- pyrite IrO2: DFT-PBE average DOS within approximately ±0.4 eV of the Fermi level 0.624 states/eV per atom
- NbW4MoC6 (P-6m2), -3% biaxial strain in the (0001) plane: DFT-PBEsol average DOS within approximately ±0.4 eV of the Fermi level 0.247 states/eV per atom, strain energy per atom 53.41 meV per atom, average of the two in-plane principal stresses (tension taken as positive) -28.42 GPa
- Al3Ga3N3As2P (P31m), -3.6% equibiaxial strain in (0001), other strain components zero: DFT-r2SCAN average DOS within approximately ±0.4 eV of the Fermi level 0.094 states/eV per atom, strain energy per atom 33.91 meV per atom, average of the two in-plane principal stresses (tension taken as positive) -9.990 GPa
- Pd8Ge3Si (P-6m2): DFT (LDA) average DOS within approximately ±0.4 eV of the Fermi level 0.471 states/eV per atom
- Zn3O4 (Fd-3m), constrained to the Ni3O4 lattice: PBE+U average DOS within approximately ±0.4 eV of the Fermi level 0.764 states/eV per atom
- Sn6Cu2Ni3Co (P-3m1): DFT-r2SCAN average DOS within approximately ±0.4 eV of the Fermi level 0.491 states/eV per atom
- CrMn2Se3 (C2/m): DFT-r2SCAN average DOS within approximately ±0.4 eV of the Fermi level 0.341 states/eV per atom, spin polarization around the Fermi energy -94.48 %, largest local spin magnetic moment μ_spin 4.094 μB
- VS (Cmcm): DFT-r2SCAN average DOS within approximately ±0.4 eV of the Fermi level 0.758 states/eV per atom
- Re2S3Se (P-3m1): LDA (VWN) average DOS within approximately ±0.4 eV of the Fermi level 0.844 states/eV per atom
- Co9NbTa2 (P-3m1), at 5 GPa: DFT-r2SCAN average DOS within approximately ±0.4 eV of the Fermi level 0.815 states/eV per atom
- Pd2Si (Pnnm), at 5 GPa: DFT-r2SCAN average DOS within approximately ±0.4 eV of the Fermi level 0.405 states/eV per atom
- AlGa5N5Sb (P3m1): DFT-PBE average DOS within approximately ±0.4 eV of the Fermi level 0.113 states/eV per atom